Simulation summary

Calculations on the reaction Si-H* + Ru(PhEt)(Et-chd) → Si-Ru(PhEt)(Et-chd·H)* (Ru(PhEt)(Et-chd) = (1-ethyl-1,4-cyclohexadiene)(ethylbenzene)ruthenium) on (101) surface of α-cristobalite SiO₂ with 4.9 Si–H bonds per nm² (lateral cell area: 1.63 nm²) with rev-vdW-DF2//r²SCAN+rVV10 (remark: not checked against measurements) yield an energy of the adsorbed products relative to the separated reactants, with surface annealing of -0.34 eV.